ZrTeS4 (space group C2/m) by PET-OMAD-S+D3(BJ) (machine-learned potential) → shear modulus (Hill average) 28.12 GPa, Young's modulus (Hill average) 68.87 GPa, Poisson's ratio (Hill average) 0.225
Pb4Se3S (space group Cm) by DFT-r2SCAN → shear modulus (Hill average) 3.97 GPa, Young's modulus (Hill average) 10.46 GPa, Poisson's ratio (Hill average) 0.316, longitudinal speed of sound in a polycrystal 1.554 km/s, transverse speed of sound in a polycrystal 0.806 km/s
La5YAu4Ag2 (space group I4mm, no. 107) by MACE-MPA-0 (machine-learned potential) → shear modulus (Hill average) 18.18 GPa, Young's modulus (Hill average) 49.48 GPa, elastic constant C11 85.70 GPa, elastic constant C12 44.07 GPa, elastic constant C13 48.04 GPa, elastic constant C33 81.56 GPa
SrPbFeTaO6 (space group F-43m) by PET-OMat-S (machine-learned potential) (remark: not the ground state) → shear modulus (Hill average) 83.54 GPa, Young's modulus (Hill average) 216.3 GPa, elastic constant C11 266.8 GPa, elastic constant C12 129.9 GPa, elastic constant C44 95.43 GPa, Poisson's ratio (Hill average) 0.295
MgBePb2As4 (space group I-4) by DFT-PBEsol → shear modulus (Hill average) 23.09 GPa, Young's modulus (Hill average) 60.36 GPa, elastic constant C11 68.84 GPa, elastic constant C12 43.21 GPa, elastic constant C13 41.60 GPa, elastic constant C33 80.15 GPa
Cd3ZnHgSe3Te2 (space group Cm, no. 8) by MACE-MPA-0+D3(BJ) (machine-learned potential) → shear modulus (Hill average) 13.26 GPa, Young's modulus (Hill average) 36.15 GPa, highest zone-centre vibration of the computed cell 196.2 cm⁻¹, energy of mixing from Cd3Zn2Se3Te2 and Cd3Hg2Se3Te2 in the Cm structure -1.789 meV/atom, Poisson's ratio (Hill average) 0.364, longitudinal speed of sound in a polycrystal 3.188 km/s
Y2Ag3Pt3P2 (space group Fmm2) by PET-MAD-S 1.6 (machine-learned potential) → shear modulus (Hill average) 48.11 GPa, Young's modulus (Hill average) 125.5 GPa, highest zone-centre vibration of the computed cell 334.9 cm⁻¹, energy of mixing from YPt3P and YAg3P in the P4mm structure 109.0 meV/atom, Poisson's ratio (Hill average) 0.304, longitudinal speed of sound in a polycrystal 4.072 km/s
Cu2ZrAs2 (space group P-3m1, no. 164) by MACE-MPA-0 (machine-learned potential) → shear modulus (Hill average) 26.19 GPa, Young's modulus (Hill average) 72.25 GPa, elastic constant C11 173.9 GPa, elastic constant C12 66.44 GPa, elastic constant C13 62.42 GPa, elastic constant C33 166.3 GPa
NaSc2BiO6 (space group R3) by DFT-PBEsol → shear modulus (Hill average) 56.97 GPa, Young's modulus (Hill average) 147.8 GPa, elastic constant C11 215.8 GPa, elastic constant C12 102.9 GPa, elastic constant C13 71.92 GPa
Cd3Mg3S2Se4 (space group P3m1) by PET-OMat-S (machine-learned potential) → shear modulus (Hill average) 16.06 GPa, Young's modulus (Hill average) 43.25 GPa, elastic constant C11 70.02 GPa, elastic constant C12 39.18 GPa, elastic constant C13 32.74 GPa, elastic constant C33 74.29 GPa
Pb3ZnSTe2Se (space group Pm, no. 6) by PET-OMAD-S (machine-learned potential) → shear modulus (Hill average) 12.86 GPa, Young's modulus (Hill average) 33.65 GPa, highest zone-centre vibration of the computed cell 215.9 cm⁻¹, energy of mixing from Pb3ZnSTe3 and Pb3ZnSSe3 in the Amm2 structure 12.43 meV/atom, Poisson's ratio (Hill average) 0.308, longitudinal speed of sound in a polycrystal 2.513 km/s
Cd3MgS2Se2 (space group P3m1, no. 156) by PET-OMat-S (machine-learned potential) → shear modulus (Hill average) 16.46 GPa, Young's modulus (Hill average) 44.39 GPa, elastic constant C11 72.13 GPa, elastic constant C12 40.78 GPa, elastic constant C13 33.29 GPa, elastic constant C33 78.93 GPa
AuPd2Zn (space group P4/mmm, no. 123) by PET-OMAD-S (machine-learned potential) → shear modulus (Hill average) 54.57 GPa, Young's modulus (Hill average) 147.7 GPa, elastic constant C11 239.8 GPa, elastic constant C12 103.3 GPa, elastic constant C13 156.0 GPa, elastic constant C33 196.1 GPa
Fe2Pd3Ni (space group C2/m) by EAM (force field) → shear modulus (Hill average) 51.29 GPa, Young's modulus (Hill average) 140.0 GPa, Poisson's ratio (Hill average) 0.365, longitudinal speed of sound in a polycrystal 4.860 km/s, transverse speed of sound in a polycrystal 2.242 km/s, elastic Debye temperature 317.6 K
Lu2ZnTiO6 (space group R-3, no. 148) by SevenNet-0 (machine-learned potential) → shear modulus (Hill average) 54.74 GPa, Young's modulus (Hill average) 143.2 GPa, elastic constant C11 256.1 GPa, elastic constant C12 138.7 GPa, elastic constant C13 59.75 GPa, elastic constant C33 157.1 GPa
RbAlSe2 (space group I4/mcm, no. 140) by PET-OMAD-S (machine-learned potential) → shear modulus (Hill average) 15.74 GPa, Young's modulus (Hill average) 38.99 GPa, elastic constant C11 43.48 GPa, elastic constant C12 11.36 GPa, elastic constant C13 8.60 GPa, elastic constant C33 88.68 GPa